Calculated properties

Task: estimate the PBEsol result for Cs2Li4AsSb (space group Pmm2).
Answer: E_form -0.6 eV atom⁻¹

Task: estimate the MACE-MPA-0 (machine-learned potential) result for the sodium copper titanium telluride Na2Cu2TiTe4 (space group C2/m) (remark: without LO-TO splitting).
Answer: highest Γ-point phonon frequency 171 cm-1